Calculated properties

r²SCAN+U run on tetragonal Cu3SnO4 (I-42m) finished: product of resistivity and electron mean free path along the least favourable axis = 216 ×10⁻¹⁶ Ω m², transport spin polarization = -15 %
DFT (r2SCAN) run on monoclinic Pt3Ga2Sn (P21/m) finished: product of resistivity and electron mean free path along the least favourable axis = 31.5 ×10⁻¹⁶ Ω m²
DFT (r2SCAN) run on Ca3Sc2ZrAs6 (C2/m) finished: product of resistivity and electron mean free path along the least favourable axis = 43.5 ×10⁻¹⁶ Ω m²
DFT (r2SCAN) run on orthorhombic V6Mo5Al (Immm) finished: product of resistivity and electron mean free path along the least favourable axis = 12.7 ×10⁻¹⁶ Ω m²
DFT (r2SCAN) run on Sc8IrAu2 (C2/m) finished: product of resistivity and electron mean free path along the least favourable axis = 72.9 ×10⁻¹⁶ Ω m², transport spin polarization = 68 %
DFT (r2SCAN) run on monoclinic Ta6Mo2Os (C2/m) finished: product of resistivity and electron mean free path along the least favourable axis = 16.5 ×10⁻¹⁶ Ω m²
DFT (r2SCAN) run on Y2Pd3Al (P63/mmc) finished: product of resistivity and electron mean free path along the least favourable axis = 23.2 ×10⁻¹⁶ Ω m²
DFT (r2SCAN) run on tetragonal ScNiIr2B (P4/mmm) finished: product of resistivity and electron mean free path along the least favourable axis = 72.9 ×10⁻¹⁶ Ω m²
DFT (r2SCAN) run on orthorhombic Ba2Cu3Al5 (Ibam) finished: product of resistivity and electron mean free path along the least favourable axis = 24.6 ×10⁻¹⁶ Ω m²
DFT (r2SCAN) run on orthorhombic Ti9Ta4Al11 (Cmmm) finished: product of resistivity and electron mean free path along the least favourable axis = 26.2 ×10⁻¹⁶ Ω m², transport spin polarization = 6 %
DFT (r2SCAN) run on Y5Pd4Ag (P4/mmm) finished: product of resistivity and electron mean free path along the least favourable axis = 11.4 ×10⁻¹⁶ Ω m²
DFT (r2SCAN) run on orthorhombic Ba2Pt4Zn5 (Fmmm) finished: product of resistivity and electron mean free path along the least favourable axis = 53.2 ×10⁻¹⁶ Ω m²
DFT (r2SCAN) run on orthorhombic BaCa4 (Immm) finished: product of resistivity and electron mean free path along the least favourable axis = 60.1 ×10⁻¹⁶ Ω m², transport spin polarization = 31 %
DFT (r2SCAN) run on hexagonal Ti5Sn3Se (P63/mcm) finished: product of resistivity and electron mean free path along the least favourable axis = 34.0 ×10⁻¹⁶ Ω m²
DFT (r2SCAN) run on orthorhombic Zr3Ir2CuZnGa2 (Amm2) finished: product of resistivity and electron mean free path along the least favourable axis = 58.2 ×10⁻¹⁶ Ω m²
DFT (r2SCAN) run on tetragonal TiMo7 (P4/mmm) finished: product of resistivity and electron mean free path along the least favourable axis = 9.03 ×10⁻¹⁶ Ω m²